First-principles data

Crystal; Space group; System; Functional; Remark; Result
tetragonal zircon BiVO4; -; substitutional Al on the vanadium site, 1/6 substitution; PBEsol; -; energy of substitution 3.6 eV
Zr2Pd9Cu; P4/mmm; neutral Cu-on-Pd antisite (site 2 of 4), supercell of 24 atoms; HSE06; -; density of states within about 0.4 eV of the Fermi energy 0.298 states/eV per atom
CrAuF6; R-3; neutral vacancy on the Au sublattice, supercell of 32 atoms; PBEsol; -; "net spin magnetisation per cell 3 μ_B; max. atomic spin moment m_s 1.644 μ_B"
(100) SrRh2As2 surface; I4/mmm; 8.1 Å thick; PBEsol; -; density of states within about 0.2 eV of the Fermi energy 0.397 states/eV per atom
(11-20) Ge3Si2C surface; P3m1; 9.2 Å thick; r2SCAN; -; "average nearest-neighbor distance 2.169 Å; film thickness measured between the outermost atomic centers 8.648 Å; minimum nearest-neighbour distance 1.858 Å"
HfTaNbC3; P4mm; neutral vacancy on the C sublattice (next to 1 Hf, 4 Nb and 1 Ta), 48-atom supercell, referenced to the pure elements; r²SCAN+SOC; doubtful: it includes the strain energy of another functional's geometry; formation enthalpy 0.7 eV
(001) TiVSi4 surface; C2/m; 7.1 Å thick; r2SCAN; -; density of states within about 0.2 eV of the Fermi energy 0.358 states/eV per atom
Ba4SrGaAl5; P-6m2; neutral vacancy on the Ga sublattice, supercell of 44 atoms; r2SCAN; -; "average outward breathing displacement of the defect's nearest neighbours 0.102 Å; maximum host-atom displacement Δr_max 0.225 Å"
Hf2InTe4; P2/m; neutral In-on-Hf antisite (site 2 of 2), supercell of 28 atoms; PBEsol; -; density of states within about 0.4 eV of the Fermi energy 0.355 states/eV per atom
Sc3PtC; Imma; neutral Sc vacancy (15-fold site), 30-atom cell; HSE06; -; density of states within about 0.4 eV of the Fermi energy 0.523 states/eV per atom
SrYZn2Ga2; P-3m1; (11-20) surface, 6.7 Å film; HSE06; doubtful: it includes the strain energy of another functional's geometry; surface energy per unit area 1.2 J/m^2
MgLaPt4Al2; R-3m; Cd substituting for Al, 1 in 8; TM; doubtful: it includes the strain energy of another functional's geometry; energy of substitution 1.5 eV
HfTaGe; Pnma; -; BEEF-vdW; -; density of states within about 0.4 eV of the Fermi energy 0.507 states/eV per atom
Ca2BN; C2/m; neutral native Ca interstitial, supercell of 24 atoms; PBEsol; -; density of states within about 0.4 eV of the Fermi energy 0.379 states/eV per atom
W5MoIr5Cu; Pm; neutral W vacancy (site 1 of 5), 24-atom cell; r2SCAN; -; density of states within about 0.4 eV of the Fermi energy 0.702 states/eV per atom
MgZn7S4Se4; P1; substitutional Cu on the Zn site (site 2 of 7), 1/14 substitution; optPBE-vdW; -; "calculated largest eigenvalue gap in the neighborhood of the Fermi level 1.384 eV; calculated ε(lowest unoccupied) − ε(highest occupied) 0.000 eV"